First-principles data

4H-SiC, pair made of a vacant C site and O substituting for C, 4H polytype, charge +1, spin 1/2, on the hexagonal site of C and the quasi-cubic site of C, about Cs symmetry, nucleus: C with 4 Si at 1.87 to 1.90 Å, 1.87 Å from the atom with the most spin, mean of 2 alike / HSE06 / principal ¹³C hyperfine value (smallest in size) 20.2 MHz / principal ¹³C hyperfine value (middle in size) 20.4 MHz / principal ¹³C hyperfine value (largest in size) 36.4 MHz / core-polarization part of the isotropic ¹³C hyperfine coupling -5.17 MHz